Simulation summary

Task: estimate the r2SCAN meta-GGA result for ordered RbKAgAs0.75P0.25 (space group Cm).
Answer: enthalpy of mixing ΔH_mix from the P21/m end members RbKAgP and RbKAgAs 0.553 meV/atom

Q: What does GAM give for ordered RbKAgAs0.5P0.5 (space group Pm) (remark: doubtful: it includes the strain energy of another functional's geometry)?
A: The enthalpy of mixing ΔH_mix from the P21/m end members RbKAgP and RbKAgAs is 1.542 meV/atom.